Simulation summary

With DFT-PBE, we obtain for rhombohedral NiAg [R-3m, #166] a mean Fermi velocity of 3.226 10⁵ m/s and a largest spin moment on one atom of 0.273 μB.

Calculations on cubic FeCoCuPb [F-43m, #216] with DFT-PBE yield a mean Fermi velocity of 4.203 10⁵ m/s and a largest spin moment on one atom of 2.841 μB.

With DFT-r2SCAN, we obtain for cubic BiSb [Pm-3m, #221] a mean Fermi velocity of 13.19 10⁵ m/s.

Calculations on Heusler FeCo2In [Fm-3m, #225] (+3% (001) biaxial strain) with DFT-r2SCAN yield a mean Fermi velocity of 3.947 10⁵ m/s and a largest spin moment on one atom of 3.007 μB.

With r²SCAN+rVV10, we obtain for ZrBr [R-3m] (+0.8% biaxial strain in the (0001) plane) a mean Fermi velocity of 1.736 10⁵ m/s.

Calculations on trigonal AuGa2 [P-3m1, #164] with DFT-r2SCAN (remark: doubtful) yield a mean Fermi velocity of 11.51 10⁵ m/s.

With DFT-PBE, we obtain for δ-NbN (remark: doubtful) a mean Fermi velocity of 8.162 10⁵ m/s.

Calculations on cubic SiCu3 [Pm-3m, #221] with DFT (LDA) (remark: doubtful) yield a mean Fermi velocity of 10.29 10⁵ m/s.